With DFT-PBE, we obtain for CaSrSn2O6 (P4/mmm) (at 3 GPa) a V/N of 13.4 Å^3/atom. With DFT-PBE, we obtain for TiVO₄ (I4̄m2) (at p = 16 GPa) a V/N of 10.3 Å^3/atom.